Calculations on Y substituting for Hf in zircon-type HfSiO4 (charge 0, spin 1/2, about C1 symmetry, nucleus: O with 1 Si at 1.66 Å and 2 Hf at 2.11 to 2.82 Å, with the most spin) with r2SCAN on HSE06 geometries (remark: the defect's images may have set the spin's place; in a test radical the isotropic part was over 25% off the all-electron value) yield a ¹⁷O hyperfine coupling (A_xx + A_yy + A_zz)/3 of -75.1 MHz and an anisotropic part b of the ¹⁷O hyperfine interaction (A∥ = a_iso + 2b) of -78.5 MHz.

Calculations on C on O's site next to Sr on Hf's site in HfZrO4 (space group Pc) (polar orthorhombic phase, Hf and Zr in alternate (001) planes, charge -1, spin 1/2, on the O site with 2 Hf and 1 Zr at a mean 2.11 Å, about C1 symmetry, nucleus: O with 2 Hf at 2.13 to 2.28 Å and 2 Zr at 2.18 to 2.20 Å, 2.62 Å from the atom with the most spin) with DD-PBE0 on HSE06 geometries yield a ¹⁷O hyperfine coupling (A_xx + A_yy + A_zz)/3 of -14.4 MHz, an anisotropic part b of the ¹⁷O hyperfine interaction (A∥ = a_iso + 2b) of -4.37 MHz, a ¹⁷O quadrupole coupling constant of -1.32 MHz and an atomic spin population (Voronoi partitioning) of 0.029 electrons.

With r2SCAN on HSE06 geometries, we obtain for Mg substituting for Ti paired with the O vacancy in rutile TiO2 (charge +1, spin 1/2, about C1 symmetry, nucleus: O with 3 Ti at 1.92 to 2.10 Å, 2.59 Å from the atom with the most spin) (remark: this charge is never the stable one; in a test radical the isotropic part was over 25% off the all-electron value) a ¹⁷O hyperfine coupling (A_xx + A_yy + A_zz)/3 of -13.1 MHz and an anisotropic part b of the ¹⁷O hyperfine interaction (A∥ = a_iso + 2b) of -10.9 MHz.

Calculations on C substituting for O paired with K at an interstitial site in α-quartz SiO2 (space group P3_221, No. 154) (charge 0, spin 1/2, about C1 symmetry, nucleus: O with 2 Si at 1.61 to 1.62 Å, 2.79 Å from the atom with the most spin) with r2SCAN on HSE06 geometries (remark: in a test radical the isotropic part was over 25% off the all-electron value) yield a ¹⁷O hyperfine coupling (A_xx + A_yy + A_zz)/3 of -11.4 MHz and an anisotropic part b of the ¹⁷O hyperfine interaction (A∥ = a_iso + 2b) of -4.62 MHz.